DFT results

- rhombohedral RhScSr3O6 (R-3c), palladium substitutional on rhodium, 1 in every 4 substituted: DFT-HSE06 calculated occupied-unoccupied gap 1.530 eV, net spin magnetization integrated over the cell 1 Bohr magnetons, largest local magnetic moment (spin contribution) 0.527 Bohr magnetons
- trigonal Sn12GeSiO16 (P3m1), neutral oxygen vacancy (site 6 of 8), simulation box of 30 atoms: DFT (LDA) calculated widest gap in the density of states around E_F 0.661 eV, calculated occupied-unoccupied gap 0.661 eV